Simulation summary

formula; space group; functional; result
tetragonal Sn2Ga4PtSr2; I4/mmm, tetragonal; r2SCAN; "interband ε2 (3 eV) 18; interband ε2 (5 eV) 4.9"
A15 GaMo3; Pm-3n, cubic; r2SCAN; "interband ε2 (3 eV) 26; interband ε2 (5 eV) 12"
hexagonal Mo3WTe2S6; P-6m2, hexagonal; r²SCAN+rVV10; "interband ε2 (3 eV) 15; interband ε2 (5 eV) 12"
monoclinic Pt2MgCa2Ge3; Cm, monoclinic; r2SCAN; "interband ε2 (0.5 eV) 51; interband ε2 (0.75 eV) 33; interband ε2 (1 eV) 24; interband ε2 (1.25 eV) 25; interband ε2 (1.5 eV) 18; interband ε2 (2 eV) 16"
orthorhombic AuNb2N; Cmcm, orthorhombic; r2SCAN; "interband ε2 (0.5 eV) 72; interband ε2 (0.75 eV) 53; interband ε2 (1 eV) 32; interband ε2 (1.25 eV) 31; interband ε2 (1.5 eV) 34; interband ε2 (2 eV) 28"
tetragonal Tc2PuGe2C; P4/mmm, tetragonal; r2SCAN; "interband ε2 (0.5 eV) 37; interband ε2 (0.75 eV) 36; interband ε2 (1 eV) 35; interband ε2 (1.25 eV) 32; interband ε2 (1.5 eV) 27; interband ε2 (2 eV) 21"
tetragonal CuRuSc4; P4/mmm, tetragonal; r2SCAN; "interband ε2 (3 eV) 10; interband ε2 (5 eV) 7.9"
orthorhombic Zn5Pt6Mg; Immm, orthorhombic; r2SCAN; "interband ε2 (0.5 eV) 20; interband ε2 (0.75 eV) 12; interband ε2 (1 eV) 12; interband ε2 (1.25 eV) 14; interband ε2 (1.5 eV) 16; interband ε2 (2 eV) 14"
Ni7ZnSb2As2; I4/mmm; r2SCAN; "interband ε2 (3 eV) 12; interband ε2 (5 eV) 6.7"
orthorhombic Ag2CaSb2; Cmcm, orthorhombic; r2SCAN; "interband ε2 (0.5 eV) 42; interband ε2 (0.75 eV) 25; interband ε2 (1 eV) 24; interband ε2 (1.25 eV) 17; interband ε2 (1.5 eV) 12; interband ε2 (2 eV) 9.3"
tetragonal Sn2Ni2Th; P4/nmm, tetragonal; r2SCAN; "interband ε2 (3 eV) 12; interband ε2 (5 eV) 9.4"
tetragonal Pd2TiCa; P4/mmm, tetragonal; r2SCAN; "interband ε2 (0.5 eV) 24; interband ε2 (0.75 eV) 45; interband ε2 (1 eV) 48; interband ε2 (1.25 eV) 22; interband ε2 (1.5 eV) 20; interband ε2 (2 eV) 14"
monoclinic Pd8SbP2; C2/m, monoclinic; r2SCAN; "interband ε2 (0.5 eV) 62; interband ε2 (0.75 eV) 46; interband ε2 (1 eV) 32; interband ε2 (1.25 eV) 28; interband ε2 (1.5 eV) 26; interband ε2 (2 eV) 16"
La2Pd12P7; P-3; r2SCAN; "interband ε2 (0.5 eV) 51; interband ε2 (0.75 eV) 41; interband ε2 (1 eV) 36; interband ε2 (1.25 eV) 30; interband ε2 (1.5 eV) 25; interband ε2 (2 eV) 13"
tetragonal GaIn2Au4Sr2; I4/mmm, tetragonal; r2SCAN; "interband ε2 (0.5 eV) 38; interband ε2 (0.75 eV) 32; interband ε2 (1 eV) 38; interband ε2 (1.25 eV) 22; interband ε2 (1.5 eV) 15; interband ε2 (2 eV) 9.9"
NaTcRhP2; I-4m2; r2SCAN; "interband ε2 (3 eV) 10; interband ε2 (5 eV) 10"